Simulation summary

At the rev-vdW-DF2 level, InAlSe3 in Cmc21 (-1.5% biaxial strain in the (010) plane) shows a strain energy of 3.875 meV/atom and an average in-plane stress (σ_xx + σ_yy)/2 (tensile > 0) of -1.589 GPa.

According to PET-OMAD-S (machine-learned potential), K₄CuAgSbBi in Cm (+1.5% axial strain along [001] at fixed cross-section) has a strain energy of 0.593 meV/atom and a uniaxial tensile stress (negative in compression) of 0.378 GPa.

According to BEEF-vdW, stannite-type Cu₂CdSnSe₄ (-3% axial strain along [100] at fixed cross-section) has a strain energy of 4.951 meV/atom and a uniaxial tensile stress (negative in compression) of -1.991 GPa.

At the rMS-RPBEl level, rock-salt SnSe in Fm-3m (+1.5% biaxial strain in the (111) plane) shows a strain energy of 2.847 meV/atom and an average in-plane stress (σ_xx + σ_yy)/2 (tensile > 0) of 1.149 GPa.